DFT results

* Al14Sr13 (C2/m): DFT-r2SCAN volume 30 Å³ per atom
* CsRb2OCl (Amm2): r2SCAN+rVV10 electron effective mass 0.43 electron masses
* InPmK2Cl6 (R3): r2SCAN+rVV10 shifted to the HSE06 gap (remark: 4f levels left out) onset of direct absorption at 1 per μm 4.48 eV, calculated onset above band gap 0.04 eV, onset of direct absorption at 10 per μm 4.53 eV, direct absorption at 589 nm 0.00 per μm, efficiency of an ideal solar cell 0.5 μm thick by direct absorption 0.0 %
* Zr6BAs2 (P-62m): DFT-r2SCAN mean Bader basin volume (Zr) 17.1 Å³, mean Bader basin volume (B) 16.7 Å³, mean Bader basin volume (As) 24.7 Å³
* PtPd3S4 (P42/m): r2SCAN+SOC valence spin splitting 0.00 meV, valence spin splitting coefficient α 0.00 eV Å, conduction spin splitting 0.00 meV, conduction spin splitting coefficient α 0.00 eV Å
* Rh3NiLa2Ge4 (P-4m2): DFT-r2SCAN mean Bader charge (La) 1.59 e, mean Bader charge (Ni) -0.21 e, mean Bader charge (Rh) -0.88 e, mean Bader charge (Ge) -0.08 e
* PuCr2Na3S6 (C2/m): r2SCAN shifted to the HSE06 gap refractive index at long wavelengths 2.49, electronic permittivity 6.22, refractive index at 589 nm 3.14, birefringence at long wavelengths 0.347, birefringence at 589 nm 1.128, onset of direct absorption at 1 per μm 2.01 eV
* C34H20N2O8 (P-1): DFT-HSE06 calculated band gap 1.5 eV
* Al2PdRhLa (P4/nmm): DFT-r2SCAN calculated band gap 0.0 eV
* RbEuGeS4 (P21): DFT-HSE06 calculated least direct gap 0.88 eV
* Zr2Mg2Sc (I4/mmm): DFT-r2SCAN reflectance (450 nm) 58 %, reflectance (550 nm) 59 %, reflectance (633 nm) 61 %, reflectance (650 nm) 60 %
* MgBaS2 (Pnma): r2SCAN+rVV10 electron mass (along b) 0.35 m_e, electron mass (along c) 0.53 m_e, electron mass (along a) 0.86 m_e